{"formula": "B₄P₃N", "sg": "P-43m", "xc": "PBE", "Vickers hardness H_V from an empirical formula [GPa]": 27.52, "polycrystalline longitudinal elastic wave velocity v_l [km/s]": 11.86, "aggregate shear-wave velocity V_S [km/s]": 7.726, "elastic-constant Debye temperature T_D [K]": 1162}
{"formula": "Al₄AsP₃", "sg": "P-43m", "xc": "LAK", "Vickers hardness H_V from an empirical formula [GPa]": 8.167, "polycrystalline longitudinal elastic wave velocity v_l [km/s]": 7.693, "aggregate shear-wave velocity V_S [km/s]": 4.499, "elastic-constant Debye temperature T_D [K]": 534.8}